## HfTiPdCu (P4mm, no. 99)
r²SCAN results
density of states within about 0.2 eV of the Fermi level: 0.526 states/eV per atom
mean Fermi velocity: 3.950 10⁵ m/s
Drude plasma energy (mean over directions): 4.133 eV
Drude plasma energy (in the basal plane): 4.233 eV
Drude plasma energy (along c): 3.927 eV
resistivity times mean free path, ρλ (mean over directions): 13.01 10⁻¹⁶ Ω m²

## MgCdPt2In2 (P-4m2, no. 115), +1% (001) biaxial strain
r²SCAN+SOC results
density of states within about 0.2 eV of the Fermi level: 0.411 states/eV per atom

## Sr2Ru4Ge2AsP (Amm2, no. 38)
GGA-PBEsol results
remark: doubtful
density of states within about 0.2 eV of the Fermi level: 0.447 states/eV per atom

## PtCu3Ag2 (P-3m1, no. 164)
LDA results
density of states within about 0.2 eV of the Fermi level: 0.323 states/eV per atom

## Hg4SSe2Te (P2/m)
SCAN results
remark: doubtful
density of states within about 0.2 eV of the Fermi level: 0.500 states/eV per atom

## W2Pt3 (I4/mmm)
HSE06 results
density of states within about 0.2 eV of the Fermi level: 0.577 states/eV per atom

## Cd2SnPbGe2P2As2 (P1, no. 1)
SCAN results
density of states within about 0.2 eV of the Fermi level: 0.080 states/eV per atom

## MoP (Fm-3m)
LDA results
density of states within about 0.2 eV of the Fermi level: 1.186 states/eV per atom
mean Fermi velocity: 3.954 10⁵ m/s
energy relative to the WC type structure: 706.6 meV/atom

## δ-Al3Ni2, [0001], [11-20] shear strain component = +1.5%
HSE06 results
density of states within about 0.2 eV of the Fermi level: 0.206 states/eV per atom
energy relative to the unstrained cell: 0.944 meV/atom
shear stress: 1.521 GPa

## PbSi3CGe3 (Amm2, no. 38)
HSE12s results
density of states within about 0.2 eV of the Fermi level: 0.211 states/eV per atom

## HfCuNiAl (F-43m, no. 216), fixed HfPdNiAl cell
TPSS results
density of states within about 0.2 eV of the Fermi level: 0.462 states/eV per atom
mean Fermi velocity: 4.108 10⁵ m/s
largest spin moment on one atom: 0.000 μB

## ordered Hf0.5Zr0.5B (P4/mmm, no. 123), fixed HfZrC2 cell
LDA results
density of states within about 0.2 eV of the Fermi level: 0.495 states/eV per atom
mean Fermi velocity: 7.036 10⁵ m/s

## Mn5Si (Cmmm, no. 65), under 4 GPa pressure
GGA-PBEsol results
density of states within about 0.2 eV of the Fermi level: 1.203 states/eV per atom
spin polarisation near the Fermi level: 39.80 %
largest spin moment on one atom: 2.091 μB

## ZrIrLiAl (F-43m, no. 216), fixed ZrIrCuAl cell
LDA results
density of states within about 0.2 eV of the Fermi level: 0.907 states/eV per atom
mean Fermi velocity: 2.586 10⁵ m/s

## Sc2S (P-3m1, no. 164)
TM results
density of states within about 0.2 eV of the Fermi level: 1.018 states/eV per atom
mean Fermi velocity: 2.205 10⁵ m/s

## Sc2Sn (P63/mmc)
WC results
density of states within about 0.2 eV of the Fermi level: 1.511 states/eV per atom

## ZrVAg (P4/nmm)
SG4 results
density of states within about 0.2 eV of the Fermi level: 0.861 states/eV per atom

## TiNbWRu (Pmmm, no. 47)
AM05 results
density of states within about 0.2 eV of the Fermi level: 0.574 states/eV per atom
mean Fermi velocity: 4.820 10⁵ m/s

## BaAu2BP (I4mm, no. 107)
OFR2 results
density of states within about 0.2 eV of the Fermi level: 0.299 states/eV per atom

## Hf5Ru3 (P4/mmm, no. 123)
LDA results
density of states within about 0.2 eV of the Fermi level: 0.651 states/eV per atom

## CdSnZn2Te4 (C2/m), +2% biaxial strain in the (010) plane
GGA-PBEsol results
density of states within about 0.2 eV of the Fermi level: 0.178 states/eV per atom
energy relative to the unstrained cell: 6.027 meV/atom
mean in-plane stress, positive in tension: 1.837 GPa

## Ba2AuCuP2 (P-6m2, no. 187)
HSE06 results
density of states within about 0.2 eV of the Fermi level: 0.045 states/eV per atom
shear modulus (Hill average): 37.73 GPa
Young's modulus (Hill average): 94.03 GPa
elastic constant C11: 123.8 GPa
elastic constant C12: 38.63 GPa
elastic constant C13: 35.42 GPa

## Pt5RuGe2Si (Amm2)
LDA results
density of states within about 0.2 eV of the Fermi level: 0.440 states/eV per atom

## CaRhSi3 (I4mm, no. 107), fixed CaRhGe3 cell
GGA-PBEsol results
density of states within about 0.2 eV of the Fermi level: 0.391 states/eV per atom
Drude plasma energy (mean over directions): 4.245 eV
Drude plasma energy (in the basal plane): 4.046 eV
Drude plasma energy (along c): 4.617 eV
resistivity times mean free path, ρλ (mean over directions): 17.02 10⁻¹⁶ Ω m²
resistivity times mean free path, ρλ (in the basal plane): 18.90 10⁻¹⁶ Ω m²